Calculated properties

DFT-r2SCAN gives Br|Ge1Si1|CH3 at −1% strain with 23.5×10¹² electrons per cm² a Stark shift of the gap of 77 meV, a gate voltage of 1.60 V and a capacitance-equivalent thickness of 1.43 nm.
VASP (PBE, rigid bands) gives CH3|Si2|H with 11.5×10¹² holes per cm² a Stark shift of the gap of -1 meV, a gate voltage of -0.240 V and a capacitance-equivalent thickness of 1.68 nm.
Quantum ESPRESSO (PBE, charged gate) gives Cl|Si4|NC at +2% strain with 24.5×10¹² holes per cm² a Stark shift of the gap of -27 meV.
DFT-r2SCAN predicts that H|Si2|H at +0.18% strain with 21×10¹² holes per cm² has a Stark shift of the gap of -6 meV, a gate voltage of -2.12 V and a capacitance-equivalent thickness of 1.70 nm.
Quantum ESPRESSO (PBE, charged gate) predicts that Cl|Si1Ge1Si2|F at +3% strain with 25×10¹² electrons per cm² has a Stark shift of the gap of -11 meV, a gate voltage of 1.48 V and a capacitance-equivalent thickness of 1.58 nm.
Our DFT code (LDA, charged gate) gives H|Si4Ge2|H at +0.5% strain with 4×10¹² electrons per cm² a Stark shift of the gap of -195 meV.
VASP (PBE, rigid bands) predicts that H|Ge1Si1|F at +0.5% strain with 5×10¹² electrons per cm² has a Stark shift of the gap of 19 meV.
Our DFT code (LDA, rigid bands) predicts that electron-doped Br/Si3/H (n = 12×10¹² cm⁻²) has a Stark shift of the gap of 33 meV and a capacitance-equivalent thickness of 1.48 nm.
Quantum ESPRESSO (PBE, charged gate) gives F|Si4|H at +1.5% strain with 17×10¹² holes per cm² a Stark shift of the gap of 27 meV and a capacitance-equivalent thickness of 1.78 nm.
DFT-r2SCAN gives H|Ge5|F at +1.5% strain with 6×10¹² holes per cm² a Stark shift of the gap of -111 meV.
VASP (PBE, rigid bands) gives the H/Ge2Si1/H stack (strain +1%, 6e12 electrons/cm²) a Stark shift of the gap of 49 meV, a gate voltage of 1.42 V and a capacitance-equivalent thickness of 2.07 nm.
Our DFT code (LDA, charged gate) gives Br|Ge3Si2|H with 12×10¹² electrons per cm² a Stark shift of the gap of 167 meV and a capacitance-equivalent thickness of 1.61 nm.